DFT results

EV93 run on Ti4MnIr (P4/mmm), Ag substituting for Ir, 1 in 4 (remark: doubtful) finished: total spin magnetic moment of the cell = 3.304 Bohr magnetons